## gas-phase elimination of an atomic oxygen anion from SeOBr₂⁻ to leave SeBr₂
ωB97M-V//ωB97X-D3(BJ) results
remark: not checked against measurements
0 K dissociation energy: 4.89 eV

## gas-phase dissociation TiCpH3⁺ (rearranged) → TiCpH2 + H⁺
ωB97M-V//ωB97X-D3(BJ) results
remark: not checked against measurements; unsure, as CCSD(T) disagrees
0 K dissociation energy: 9.05 eV

## gas-phase elimination of an atomic fluorine anion from TiF(OH)₃⁻ to leave Ti(OH)₃
ωB97M-V//ωB97X-D3(BJ) results
remark: not checked against measurements
0 K dissociation energy: 3.06 eV

## gas-phase dissociation SiF3(OSiH3)⁺ → SiF3 + SiH3O⁺ (rearranged)
ωB97M-V//ωB97X-D3(BJ) results
remark: not checked against measurements
0 K dissociation energy: 1.11 eV

## gas-phase dissociation HfCl2(OEt)⁻ → HfCl(OEt) + Cl⁻
ωB97M-V//ωB97X-D3(BJ) results
remark: not checked against measurements; the spin-orbit correction may lower a closed shell slightly too much
0 K dissociation energy: 2.38 eV

## the gas-phase dissociation WF5Cl⁻ → WF5 + Cl⁻
ωB97M-V//ωB97X-D3(BJ) results
remark: not checked against measurements
0 K dissociation energy: 3.09 eV

## gas-phase dissociation MoCpCl(CO)⁻ → MoCpCl⁻ + CO
ωB97M-V//ωB97X-D3(BJ) results
remark: not checked against measurements
0 K dissociation energy: 1.81 eV

## gas-phase fragmentation of the loose ion–neutral complex GeH₂(PH₃)⁻ to H⁻ + GeH(PH₃)
ωB97M-V//ωB97X-D3(BJ) results
remark: not checked against measurements
0 K dissociation energy: 2.57 eV

## gas-phase dissociation Si(iPr)4⁺ → Si(iPr)3 + iPr⁺
ωB97M-V//ωB97X-D3(BJ) results
remark: not checked against measurements
0 K dissociation energy: 2.65 eV

## gas-phase release of a singly charged chlorine cation from RuCl₂Br⁺ to form RuClBr
ωB97M-V//ωB97X-D3(BJ) results
remark: not checked against measurements; a ground state's spin is unsure
0 K dissociation energy: 5.78 eV

## gas-phase dissociation Mo(NtBu)2H⁻ → Mo(NtBu)H + NtBu⁻
ωB97M-V//ωB97X-D3(BJ) results
remark: not checked against measurements; the double hybrid and the other functionals disagree; a ground state's spin is unsure
0 K dissociation energy: 5.80 eV

## the gas-phase dissociation ZrHCl⁺ → ZrH + Cl⁺
ωB97M-V//ωB97X-D3(BJ) results
remark: not checked against measurements; a ground state's spin is unsure
0 K dissociation energy: 11.24 eV

## the gas-phase dissociation FeO⁻ → Fe⁻ + O
ωB97M-V//ωB97X-D3(BJ) results
remark: not checked against measurements; unsure, as CCSD(T) disagrees; spin-contaminated
0 K dissociation energy: 5.29 eV

## gas-phase dissociation Si(iBu)Cl3⁻ → SiCl3⁻ + iBu
ωB97M-V//ωB97X-D3(BJ) results
remark: not checked against measurements
0 K dissociation energy: 1.22 eV

## the gas-phase dissociation Mo(iPrCp)⁺ (rearranged) → Mo + iPrCp⁺ (rearranged)
ωB97M-V//ωB97X-D3(BJ) results
remark: not checked against measurements
0 K dissociation energy: 3.90 eV

## gas-phase dissociation MoO2Cl(NMe2)⁻ → MoO2(NMe2)⁻ + Cl
ωB97M-V//ωB97X-D3(BJ) results
remark: not checked against measurements; far from the other functionals
0 K dissociation energy: 4.43 eV